Calculated properties

compound	space group	theory	volume [Å³/atom]
Pd5Hf	C2/m, monoclinic	r2SCAN+rVV10	15.4